In2Se3 (space group R3m), temperature: 600, bands: hse06, carriers: holes, doping: 19; r2SCAN's bands fitted to HSE06's (with spin-orbit coupling); SOC-included HSE06 gap of the input bands: 1.29 eV
CoGe2 (space group Fm-3m), (111) surface, no spin; r2SCAN; vacuum work function: 4.9 eV
SnGe2Te3 (space group #156); HSEsol; total magnetic moment per atom: 0.0 Bohr magnetons per atom
ZnBe4Se5 (space group #82), temperature: 300, grain: 20; Boltzmann equation in r2SCAN; directionally averaged lattice thermal conductivity κL at 300 K from the r2SCAN phonon BTE: 25.62 W/(m·K); lowest directional κL at 300 K (r2SCAN, phonon BTE): 25.36 W/(m·K); κL,max/κL,min at 300 K (r2SCAN, BTE): 1.02; mean fractional phonon linewidth at T = 300 K from r²SCAN Boltzmann transport calculations: 0.44 %; off-diagonal share of the lattice thermal conductivity at 300 K from r2SCAN Boltzmann transport: 0.40 %; average lattice thermal conductivity at 300 K for a grain size of 20 nm (r2SCAN): 4.5 W/(m·K)